Calculated properties

Q: What does B2GP-PLYP-D3(BJ)//ωB97X-D3(BJ) give for the gas-phase ion-pair formation e⁻ + TiCp2Me → TiCpMe⁺ + Cp⁻ + e⁻ (remark: not checked against measurements)?
A: The thermochemical threshold Eth(0 K) is 8.48 eV.

Task: estimate the CCSD(T)//ωB97X-D3(BJ) result for the gas-phase dissociative electron attachment e⁻ + InMe2(SiH3) → InMe2 + SiH3⁻ (remark: not checked against measurements).
Answer: thermochemical threshold Eth(0 K) 1.29 eV

Q: What does CCSD(T)//ωB97X-D3(BJ) give for the process e⁻ + NiO(OH) → NiO + OH⁻ (dissociative attachment, gas phase) (remark: not checked against measurements)?
A: The thermochemical threshold Eth(0 K) is 1.52 eV.

Q: What does B2GP-PLYP-D3(BJ)//ωB97X-D3(BJ) give for the gas-phase ion-pair formation e⁻ + GeF(OH)3 → GeF(OH)2⁺ + OH⁻ + e⁻ (remark: not checked against measurements)?
A: The thermochemical threshold Eth(0 K) is 11.09 eV.

Q: What does r2SCAN-D4//ωB97X-D3(BJ) give for dissociative electron capture by gaseous MnH2 to give MnH⁻ and atomic hydrogen (remark: not checked against measurements)?
A: The thermochemical threshold Eth(0 K) is 2.20 eV.

Task: estimate the ωB97M-V//ωB97X-D3(BJ) result for the TiCl2(NH2) + Cl⁺ + 2e⁻ channel in the electron ionization of gas-phase TiCl3(NH2) (remark: not checked against measurements).
Answer: thermochemical threshold Eth(0 K) 16.78 eV

Q: What does r2SCAN-D4//ωB97X-D3(BJ) give for the gas-phase dissociative ionization e⁻ + In(allyl)Me → InMe + allyl⁺ + 2 e⁻ (remark: not checked against measurements)?
A: The thermochemical threshold Eth(0 K) is 8.82 eV.

Q: What does B2GP-PLYP-D3(BJ)//ωB97X-D3(BJ) give for the gas-phase dissociative ionization e⁻ + SnMe2(NH2) → SnMe(NH2)⁺ + CH3 + 2 e⁻ (remark: not checked against measurements)?
A: The thermochemical threshold Eth(0 K) is 9.13 eV.

Task: estimate the ωB97M-V//ωB97X-D3(BJ) result for the gas-phase dissociative ionization e⁻ + GeCl2(NMe3) → GeCl(NMe3) + Cl⁺ + 2 e⁻ (remark: not checked against measurements).
Answer: thermochemical threshold Eth(0 K) 17.19 eV

Q: What does B2GP-PLYP-D3(BJ)//ωB97X-D3(BJ) give for the gas-phase dissociative electron attachment e⁻ + AlH(SiH3) → AlH⁻ + SiH3 (remark: not checked against measurements)?
A: The thermochemical threshold Eth(0 K) is 1.44 eV.

Task: estimate the PBE0-D3(BJ)//ωB97X-D3(BJ) result for the electron-induced dipolar dissociation of gaseous Zn(CF3)2 into Zn(CF3)⁺ and CF3⁻ (remark: not checked against measurements).
Answer: thermochemical threshold Eth(0 K) 9.52 eV

Q: What does B2GP-PLYP-D3(BJ)//ωB97X-D3(BJ) give for the gas-phase dissociative ionization e⁻ + SiF2Br → SiFBr⁺ + F + 2 e⁻ (remark: not checked against measurements)?
A: The thermochemical threshold Eth(0 K) is 14.36 eV.

Task: estimate the PBE0-D3(BJ)//ωB97X-D3(BJ) result for the gas-phase dissociative electron attachment e⁻ + TaO(OMe)3 → Ta(OMe)3⁻ + O (remark: not checked against measurements).
Answer: thermochemical threshold Eth(0 K) 8.16 eV

Task: estimate the PBE0-D3(BJ)//ωB97X-D3(BJ) result for the gas-phase ion-pair formation e⁻ + SnMe(OH) → SnMe⁺ + OH⁻ + e⁻ (remark: not checked against measurements).
Answer: thermochemical threshold Eth(0 K) 9.01 eV

Task: estimate the r2SCAN-D4//ωB97X-D3(BJ) result for the gas-phase dissociative electron attachment e⁻ + CH2SiMe3 → CH3Si(CH2)CH3⁻ + CH3 (parent molecule: trimethylsilylmethyl radical) (remark: not checked against measurements).
Answer: thermochemical threshold Eth(0 K) 2.29 eV

Task: estimate the CCSD(T)//ωB97X-D3(BJ) result for the gas-phase dissociative electron attachment e⁻ + BCl2(NHMe) → BCl2⁻ + NHMe (remark: not checked against measurements).
Answer: thermochemical threshold Eth(0 K) 4.18 eV

Task: estimate the PBE0-D3(BJ)//ωB97X-D3(BJ) result for the gas-phase dissociative ionization e⁻ + dmbd → CH3C(CH2)CCH2⁺ + CH3 + 2 e⁻ (parent molecule: 2,3-dimethyl-1,3-butadiene).
Answer: thermochemical threshold Eth(0 K) 11.06 eV

Q: What does PBE0-D3(BJ)//ωB97X-D3(BJ) give for the gas-phase dissociative electron attachment e⁻ + PCl2(SMe) → PCl(SMe) + Cl⁻ (remark: not checked against measurements)?
A: The thermochemical threshold Eth(0 K) is -0.23 eV.

Q: What does PBE0-D3(BJ)//ωB97X-D3(BJ) give for the GeCl(OH2) + Cl⁺ + 2e⁻ channel in the electron ionization of gas-phase GeCl2(OH2) (remark: not checked against measurements)?
A: The thermochemical threshold Eth(0 K) is 17.14 eV.

Q: What does PBE0-D3(BJ)//ωB97X-D3(BJ) give for the gas-phase dissociative ionization e⁻ + dmae → (CH3)2NCH2CHO + H⁺ + 2 e⁻ (parent molecule: 2-dimethylaminoethoxyl radical) (remark: not checked against measurements)?
A: The thermochemical threshold Eth(0 K) is 14.58 eV.

Q: What does CCSD(T)//ωB97X-D3(BJ) give for the ZnBr + F⁺ + 2e⁻ channel in the electron ionization of gas-phase ZnFBr (remark: not checked against measurements)?
A: The thermochemical threshold Eth(0 K) is 22.58 eV.

Task: estimate the B2GP-PLYP-D3(BJ)//ωB97X-D3(BJ) result for the gas-phase dissociative electron attachment e⁻ + InMe2(NHMe) → InMe(NHMe)⁻ + CH3 (remark: not checked against measurements).
Answer: thermochemical threshold Eth(0 K) 1.13 eV

Q: What does CCSD(T)//ωB97X-D3(BJ) give for the gas-phase dissociative electron attachment e⁻ + ZrEtCl2 → ZrEtCl + Cl⁻ (remark: not checked against measurements; a ground state's spin is unsure)?
A: The thermochemical threshold Eth(0 K) is 1.88 eV.

Task: estimate the ωB97M-V//ωB97X-D3(BJ) result for the SiBr3 + F⁺ + 2e⁻ channel in the electron ionization of gas-phase SiFBr3 (remark: not checked against measurements).
Answer: thermochemical threshold Eth(0 K) 23.86 eV

Q: What does r2SCAN-D4//ωB97X-D3(BJ) give for the gas-phase dissociative ionization e⁻ + SiH3(StBu) → SiH3⁺ + StBu + 2 e⁻ (remark: not checked against measurements)?
A: The thermochemical threshold Eth(0 K) is 11.76 eV.

Q: What does CCSD(T)//ωB97X-D3(BJ) give for the gas-phase dissociative electron attachment e⁻ + PtMe2 → PtMe + CH3⁻ (remark: not checked against measurements; includes a large, rough spin-orbit shift)?
A: The thermochemical threshold Eth(0 K) is 2.73 eV.

Task: estimate the PBE0-D3(BJ)//ωB97X-D3(BJ) result for the gas-phase dissociative ionization e⁻ + MoF3Cl → MoF2Cl + F⁺ + 2 e⁻ (remark: not checked against measurements).
Answer: thermochemical threshold Eth(0 K) 21.93 eV

Q: What does ωB97M-V//ωB97X-D3(BJ) give for the gas-phase dissociative electron attachment e⁻ + ZrF(NMe2) → ZrF + NMe2⁻ (remark: not checked against measurements; a ground state's spin is unsure)?
A: The thermochemical threshold Eth(0 K) is 3.20 eV.

Q: What does PBE0-D3(BJ)//ωB97X-D3(BJ) give for the gas-phase ion-pair formation e⁻ + WBr → W⁺ + Br⁻ + e⁻ (remark: not checked against measurements; includes a large, rough spin-orbit shift)?
A: The thermochemical threshold Eth(0 K) is 8.13 eV.

Task: estimate the r2SCAN-D4//ωB97X-D3(BJ) result for the gas-phase electron–SbF2Cl collision process yielding the SbFCl⁺ fragment ion, a neutral F atom and 2 free electrons (remark: not checked against measurements).
Answer: thermochemical threshold Eth(0 K) 13.29 eV

Q: What does r2SCAN-D4//ωB97X-D3(BJ) give for the gas-phase electron-impact dissociative ionization RhCl(CO)2 + e⁻ → CO⁺ + RhCl(CO) + 2e⁻ (remark: not checked against measurements; a ground state's spin is unsure)?
A: The thermochemical threshold Eth(0 K) is 16.04 eV.

Q: What does CCSD(T)//ωB97X-D3(BJ) give for the gas-phase dissociative ionization e⁻ + TeH(vinyl) → Te(vinyl)⁺ + H + 2 e⁻ (remark: not checked against measurements)?
A: The thermochemical threshold Eth(0 K) is 10.93 eV.